Calculated properties

| compound | symmetry | system | method | remark | result |
|---|---|---|---|---|---|
| Cs2InBiI6 | R3 | +0.75% shear strain between [1-100] and [0001] | optB88-vdW | - | hole mass (harmonic mean over directions) 0.068 m_e |
| C8H18N2O4 | C2/m, No. 12 | at 2 gigapascals | mTASK | doubtful | hole mass (harmonic mean over directions) 4.044 m_e |
| In2Si2O7 | P21/m | +1.5% uniaxial strain along [100] | DFT (r2SCAN) | doubtful | hole mass (harmonic mean over directions) 3.758 m_e |
| Mg2Hg2ZnTe5 | I-4m2, No. 119 | +2% equibiaxial strain in (001) | OFR2 | - | hole mass (harmonic mean over directions) 0.220 m_e; energy relative to the unstrained cell 3.351 meV/atom; mean in-plane stress, positive in tension 0.748 GPa |
| InGa5AsP5 | P3m1, No. 156 | - | DFT (LDA) | - | hole mass (harmonic mean over directions) 0.216 m_e |
| Ge2SnTiO6 | Fm-3m, No. 225 | - | DFT-PBEsol | doubtful | hole mass (harmonic mean over directions) 1.363 m_e |
| Cd3SbI3 | Pm | - | optB88-vdW | - | hole mass (harmonic mean over directions) 0.212 m_e |
| C2H6N4Se2 | P21/c | +1.5% biaxial strain in the (001) plane | rVV10 | - | hole mass (harmonic mean over directions) 1.244 m_e; energy relative to the unstrained cell 0.451 meV/atom; mean in-plane stress, positive in tension 0.399 GPa |